According to GGA-PBEsol, BaIr2B2 [I4/mmm] has an atomic volume of 17.3 Å³ per atom.
At the AM05 level, rutile iron(II) fluoride [P42/mnm] (lattice parameters set to MnF2 values) shows a calculated band gap of 0.00 eV.
At the GGA-PBEsol level, NaLi2F3 [Immm] shows a bulk modulus of 60 GPa.
At the LDA level, ordered Ba0.5Ca0.5SnO3 [Fm-3m] shows an effective mass of electrons of 0.21 m₀.
At the r²SCAN+rVV10 level, ordered W0.5Mo0.5SeTe [P-6m2] (biaxially strained by -2.4% in the (0001) plane) shows a calculated band gap of 0.60 eV.
At the r²SCAN level, NaMnVF6 [P42nm] (remark: doubtful: the run may have ended in a false, metastable or unconverged electronic or spin state) shows a density of states within about 0.4 eV of the Fermi energy of 0.360 states/eV per atom and a DOS spin polarization near EF of 100 %.
At the TPSS level, rutile titanium dioxide shows a calculated band gap of 2.16 eV. In the lab, TiO2 (P42/mnm) shows a band gap of 3.0 eV (rutile, direct).
At the EAM (force field) level, ordered W0.5Mo0.5 [Cmmm] (biaxially strained by -2% in the (100) plane) shows an atomic volume of 15.4 Å³ per atom.